an unsupported (-111) nanosheet comprising 5 cationic layers of m-HfO2 (P21/c) (with 2 × (O replaced by NH) on each face per 44 Å² cell) was studied in LDA on r2SCAN+rVV10 geometries (remark: not checked against measurements), where its surface energy σ (mean of both faces, relative to the crystal and free NH3 and H2O at 0 K) equals 2.04 J m-2, its excess energy over the bulk monoclinic (P21/c) polymorph and free NH3 and H2O molecules at 0 K equals 554.4 meV per cation and its surface functionalization energy per O replaced by NH (from the bare film, reactant NH3, byproduct H2O, negative if downhill) equals 0.874 eV. Within r2SCAN on r2SCAN+rVV10 geometries, a freestanding (101)-oriented tetragonal Hf0.5Zr0.5O2 (P42/nmc) thin film with a thickness of 5 cation layers (indexed on a 3.6 × 3.6 × 5.2 Å cell, Hf and Zr in alternate planes, with 2 × (O replaced by NH) on each face per 45 Å² cell) (remark: not checked against measurements) is found to have a surface energy σ (mean of both faces, relative to the crystal and free NH3 and H2O at 0 K) of 2.00 J m-2, an excess energy over the bulk monoclinic (P21/c) polymorph and free NH3 and H2O molecules at 0 K of 677.5 meV per cation, an E_rel of the parent crystal (reference: bulk monoclinic P21/c) of 114.1 meV per cation and a surface functionalization energy per O replaced by NH (from the bare film, reactant NH3, byproduct H2O, negative if downhill) of 1.022 eV.